Within r²SCAN+rVV10, the ligand transfer F* + Hacac → acac* + HF, which hands acac to a top Al atom (originally bonded to 6 F) on α-AlF3(01-12) at its sixfold site (1.92 nm² cell) (remark: the product has a lower form) is found to have a zero-point correction to the reaction energy (from the separated reactants to the separated products) of -0.09 eV.
The reaction SbCl3(g) → SbCl2* + Cl* (dissociative adsorption) at two bonded surface atoms (bare Si and bare Si) on H-covered Si(110) surface, apart from the reacting sites (lateral cell area of 1.25 nm²) was studied in r²SCAN+rVV10, where its zero-point correction to the reaction energy (from the separated reactants to the product) equals 0.05 eV.
Within r²SCAN+rVV10, the etch step (*O)2SiF2 + ClF3(g) → (*O)SiF3 + *OClF2 (ClF3 breaking the Si-O back bond; once the site has reacted with 1 HF) on α-cristobalite SiO2(101) with 4.9 F per nm² (1.63 nm² cell) (remark: other bonds change too) is found to have a zero-point correction to the reaction energy (from the separated reactants to the product) of 0.03 eV.
Within r²SCAN+rVV10, the reaction 2 P (top layer) → P2(g) + a dimer vacancy (desorption of a group V dimer) at the two atoms of one dimer (bare P and bare P) on clean Si(001)-2×1, strained by −3.0% in its plane, with its top layer of P (lateral cell area of 2.22 nm²) (remark: for the first to leave a perfect terrace) is found to have a zero-point correction to the reaction energy (to the separated products) of -0.10 eV.
Within r²SCAN+rVV10, the etch step Cl2(g) → Cl (held as an anion, near the surface but with no covalent bond to it) + Cl (on 3 Mo) (Cl2 breaking its Cl-Cl bond) on monolayer MoS2, with one top S in 16 missing (1.40 nm² slab model) is found to have a zero-point correction to the reaction energy (from the separated reactants to the product) of 0.04 eV.
The etch step (*Ge)SiF3 + F2(g) → *GeF + SiF4(g) (F2 breaking the last Si-Ge back bond; once the site has reacted with 2 F2) on Si0.5Ge0.5(100)-(2×1) with its dimer atoms each bearing one F (Si site with initial d(Si–F) = 1.56, 1.59, 1.59 Å and d(Si–Ge) = 2.36 Å, 1.22 nm² supercell) was studied in r²SCAN+rVV10 (remark: one random arrangement of the alloy), where its zero-point correction to the reaction energy (from the separated reactants to the separated products) equals 0.05 eV.
Within r²SCAN+rVV10, the reaction In (second layer) + Si (top layer) → In (top layer) + Si (second layer) (direct exchange between the top two layers; the two bonded atoms swap places directly, with no adatom or vacancy to help) on biaxially strained (−1.5%) clean Si(001)-(2×1) (lateral cell area of 2.29 nm²) (remark: its electronic state is in doubt; the surface rearranged as it relaxed) is found to have a zero-point correction to the reaction energy of 0.00 eV.
Within r²SCAN+rVV10, the reaction Al-N + HF → Al-F + H-N of one molecule with one Al-N bond in AlN in non-crystalline form (one reaction site selected for a low transition state, bond length 2.04 Å, 4 N on the attacked Al, 4 Al on the leaving N, angles to that bond at N of 87°, 114° and 116°) (remark: a learned potential made the glass; the molecule falls apart with no barrier) is found to have a zero-point correction to the reaction energy (from the free gas and the empty glass) of 0.13 eV.
The reaction GeH4 → GeH3* + H* (dissociative adsorption) on clean Mo(110) (lateral cell area of 1.12 nm²) was studied in r²SCAN+rVV10 (remark: other bonds change too), where its zero-point correction to the reaction energy (from the separated reactants to the product) equals -0.07 eV.
Within r²SCAN+rVV10, the etch step (*F)3(*O)2(*OH)HfF → the surface without it + HfF4(g) (HfF4 leaving; once the site has reacted with 4 HF) on a-HfO2 surface, no adsorbates (A = 1.19 nm² per surface cell) (remark: one patch of a glass that a learned potential made) is found to have a zero-point correction to the reaction energy (to the separated products) of -0.06 eV.
Within r²SCAN+rVV10, the reaction SiH2Cl2(g) → SiH2Cl* + Cl* (dissociative adsorption; SiH2Cl goes to the N atom and Cl to the Ga atom) at two bonded surface atoms (bare Ga and bare N) on clean GaN(10-10) (1.32 nm² cell) is found to have a zero-point correction to the reaction energy (from the separated reactants to the product) of 0.04 eV.
The etch step (*NH)2(*O)Si(OH) + H2O(g) → (*NH)(*O)Si(OH)2 + *NH2 (H2O breaking the Si-N back bond) on amorphous Si2N2O with 1.7 NH2, 3.4 OH and 3.4 NH per nm² (at the Si that starts bonded to O at 1.62, O at 1.66, N at 1.70 and N at 1.73 Å, whose 1.73 Å bond breaks, 1.18 nm² cell) was studied in r²SCAN+rVV10 (remark: its edge-sharing tetrahedra may be unusually reactive; one patch of a glass that a learned potential made; one site of one small amorphous model; the surface is metastable, as it has a lower form), where its zero-point correction to the reaction energy (from the separated reactants to the product) equals 0.13 eV.
The reaction As (adatom) + Si (top layer) → As (top layer) + Si (adatom) (an adatom's exchange into the top layer) on adsorbate-free Si(001)-(2×1) (lateral cell area of 2.36 nm²) was studied in r²SCAN+rVV10 (remark: a bare dimer is flat rather than buckled in some state), where its zero-point correction to the reaction energy equals 0.01 eV.
Within r²SCAN+rVV10, the reaction O-H* + O-SiH2(NHtBu)* → (O)2SiH2* + tBuNH2 (later ligand exchange; following O-H* + SiH2(NHtBu)2 → O-SiH2(NHtBu)* + tBuNH2; the grafted Si is bonded to one O of the surface) on amorphous InGaZnO4 with 6.9 OH per nm² (1.16 nm² cell) (remark: may be largely strain; one patch of a glass that a learned potential made; other bonds change too) is found to have a zero-point correction to the reaction energy (to the separated products) of 0.00 eV.
Within r²SCAN+rVV10, the etch step *AlF2 + *F → AlF3(g) (the Al is an adatom, and takes F from the terrace) on NiAl(110) with a terrace F coverage of 4.3 nm⁻² (A = 0.92 nm² per surface cell) is found to have a zero-point correction to the reaction energy (to the separated products) of -0.01 eV.
The etch step *RhCl + *Cl → RhCl2(g) (the Rh is an adatom, and takes Cl from the terrace) on Rh(111) with a terrace Cl coverage of 6.0 nm⁻² (A = 0.99 nm² per surface cell) was studied in r²SCAN+rVV10 (remark: another form of the site takes a further ligand with no barrier; other bonds change too; r2SCAN+rVV10's magnetism here may be an artefact; the open-shell product is less sure), where its zero-point correction to the reaction energy (to the separated products) equals -0.02 eV.